Calculated properties

β-Si3N4(0001) with 6.0 NH2 and 6.0 NH per nm², band of the N-H stretch of hydrogen-bonded NH bonded to two Si (mixed with the antisymmetric C-H stretch of CH2 bonded to C and Si; the lower in wavenumber of 2 such; 2 modes per cell) at the reacting site after the step N-H* + Si(nPr)Cl3 → N-Si(nPr)Cl2* + HCl, 1.5 nm² cell by rev-vdW-DF2 (remark: such values missed their lab check in r2SCAN+rVV10; the product may have lower forms) → harmonic wavenumber (intensity-weighted mean) 2935 cm-1
aqueous conversion of [YCl2(OH)(H2O)4] (pentagonal bipyramidal, singlet) to [YCl2(OH)(H2O)3] (octahedral, singlet), mass-balanced with liquid-phase water by LC-ωPBE-D3(BJ)/SMD//B3LYP-D4 with no outer waters (remark: not checked against measurements) → standard Gibbs energy change at 25 °C -7.3 kJ/mol
CH3F(ads) → CH3(ads) + F(ads) on Ni-terminated δ-Ni2Si(100) (axes b < a < c) by harmonic transition-state theory on r2SCAN+rVV10//rev-vdW-DF2 (remark: the same calculation in rev-vdW-DF2 missed its lab check on barriers) → log10 of the forward rate constant in s⁻¹ (200 °C) 0.5, log10 of the forward rate constant in s⁻¹ (300 °C) 2.5, log10 of the forward rate constant in s⁻¹ (400 °C) 3.9, log10 of the backward rate constant in s⁻¹ (300 °C, per site at unit coverages) -9.2, log10 of the reaction probability per collision from the gas (300 °C) -8.2
solid Al2(C7H8NO)2(Me)4 (C7H8NO has SMILES CC([O-])c1ccccn1), molecular crystal, space group P2/c, 2 formula units per primitive cell, hypothetical packing copied from the Ga analogue by rev-vdW-DF2 → mean Al-N bond length 2.146 Å, mean Al-O bond length 1.920 Å, mean Al-C bond length 2.004 Å, shortest intermolecular H-H contact 2.15 Å, shortest intermolecular C-C contact 3.33 Å, shortest intermolecular C-H contact 2.83 Å